Computed values

We ran PBEsol on Cu₃AsSe₄ [Pmn2₁, orthorhombic] (on the lattice of Cu3AsS4) and found that its electronic density of states near the Fermi level (within about 0.4 eV) is 0.351 states/eV per atom. We ran HSE06 on MnFe5CoGe [Pm] and found that its electronic density of states near the Fermi level (within about 0.4 eV) is 0.295 states/eV per atom, its degree of spin polarisation around EF is -14.82 % and its largest on-site spin moment is 3.401 μ_B. We ran LDA on BaNbP₂O₈ [P3̄m1, trigonal] (+3.38% shear strain between [0001] and [1-100]) (remark: doubtful: a missing or small moment may come from starting with too little spin, or none) and found that its electronic density of states near the Fermi level (within about 0.4 eV) is 0.366 states/eV per atom. When C₁₈H₈N₄Te₂ [C2/m, monoclinic] (+2% biaxial strain in the (001) plane, other dimensions held) is calculated with r²SCAN+D3(BJ), the electronic density of states near the Fermi level (within about 0.4 eV) is 0.128 states/eV per atom, the energy relative to the unstrained structure is 0.912 meV per atom and the avg. in-plane stress (+ = tension) is 0.568 GPa. We ran rev-vdW-DF2 on W₃ReS₈ [P6̄m2, hexagonal] (+1.5% biaxial strain in the (0001) plane) and found that its electronic density of states near the Fermi level (within about 0.4 eV) is 0.299 states/eV per atom, its energy relative to the unstrained structure is 4.875 meV per atom and its avg. in-plane stress (+ = tension) is 2.960 GPa. We ran HSE06 on FeCuSi [Cmcm, orthorhombic] (at 4 GPa) and found that its electronic density of states near the Fermi level (within about 0.4 eV) is 0.233 states/eV per atom and its largest on-site spin moment is 2.607 μ_B. We ran PBEsol on Mg₂In₃MnS₈ [R3̄m, rhombohedral] (at 0.5 GPa) and found that its electronic density of states near the Fermi level (within about 0.4 eV) is 0.174 states/eV per atom, its degree of spin polarisation around EF is 61.08 % and its largest on-site spin moment is 3.638 μ_B. We ran HSE06 on WNb3S7Te [Pm] and found that its electronic density of states near the Fermi level (within about 0.4 eV) is 0.377 states/eV per atom. When Ru₁₃Ir₃ [P4/mmm, tetragonal] is calculated with PBEsol, the electronic density of states near the Fermi level (within about 0.4 eV) is 1.521 states/eV per atom, the degree of spin polarisation around EF is -2.98 % and the largest on-site spin moment is 0.658 μ_B. When CoNiCl₆ [P3̄1m, trigonal] is calculated with rev-vdW-DF2 (remark: doubtful: the average over energy may be far from the value at the Fermi level itself, and can even change the other way), the electronic density of states near the Fermi level (within about 0.4 eV) is 0.504 states/eV per atom. When CdCu₃O₄ [Pm3̄n, cubic] is calculated with PBEsol, the electronic density of states near the Fermi level (within about 0.4 eV) is 0.411 states/eV per atom. When Cd2InSn [P21/m] is calculated with HSE06, the electronic density of states near the Fermi level (within about 0.4 eV) is 0.384 states/eV per atom. When PtTe [P4₂/m, tetragonal] is calculated with AM05, the electronic density of states near the Fermi level (within about 0.4 eV) is 0.278 states/eV per atom. When Cu₉In₂Ge [P4/mmm, tetragonal] (+2% biaxial strain in the (110) plane, other dimensions held) is calculated with r2SCAN, the electronic density of states near the Fermi level (within about 0.4 eV) is 0.303 states/eV per atom, the energy relative to the unstrained structure is 9.549 meV per atom and the avg. in-plane stress (+ = tension) is 5.421 GPa. We ran PBEsol on Ti4Mn3Fe [I4/mmm] (-1.6% uniaxial strain along [001]) and found that its electronic density of states near the Fermi level (within about 0.4 eV) is 1.039 states/eV per atom, its energy relative to the unstrained structure is 3.533 meV per atom and its uniaxial stress (tension positive) is -5.392 GPa. When HfZrTi₂Nb₄Ge₄ [Amm2, orthorhombic] is calculated with r²SCAN-L, the electronic density of states near the Fermi level (within about 0.4 eV) is 0.568 states/eV per atom. When WTiSi₂C₄ [P3m1, trigonal] (P3m1 order with 40% unlike pairs) is calculated with PBEsol (remark: doubtful: the average over energy may be far from the value at the Fermi level itself, and can even change the other way), the electronic density of states near the Fermi level (within about 0.4 eV) is 0.271 states/eV per atom. When Cr₂Ti₃Hf₂N₇ [R3m, rhombohedral] is calculated with BEEF-vdW, the electronic density of states near the Fermi level (within about 0.4 eV) is 0.346 states/eV per atom, the degree of spin polarisation around EF is -16.35 % and the largest on-site spin moment is 2.401 μ_B. When In₅AlN₄P₂ [P3m1, trigonal] (-2% uniaxial strain along [11-20]) is calculated with AM05, the electronic density of states near the Fermi level (within about 0.4 eV) is 0.095 states/eV per atom. We ran r2SCAN on CeCuHf₂N₄ [Cmcm, orthorhombic] and found that its electronic density of states near the Fermi level (within about 0.4 eV) is 0.313 states/eV per atom, its degree of spin polarisation around EF is 74.58 % and its largest on-site spin moment is 0.621 μ_B. We ran HSE06 on Fe₃Pt₁₂Al [P4/mmm, tetragonal] (+0.75% biaxial strain in the (001) plane) and found that its electronic density of states near the Fermi level (within about 0.4 eV) is 0.415 states/eV per atom, its degree of spin polarisation around EF is -6.07 % and its largest on-site spin moment is 3.902 μ_B. We ran HSE06 on Y₄SiPTeSe [P2/m, monoclinic] and found that its electronic density of states near the Fermi level (within about 0.4 eV) is 0.234 states/eV per atom. When La2BiTe [Cmme] is calculated with r²SCAN+SOC, the electronic density of states near the Fermi level (within about 0.4 eV) is 0.524 states/eV per atom and the energy relative to the I41/amd ordering is 1.809 meV per atom. We ran r2SCAN on AgCuIn [P6̄m2, hexagonal] (at 6 GPa) and found that its electronic density of states near the Fermi level (within about 0.4 eV) is 0.205 states/eV per atom.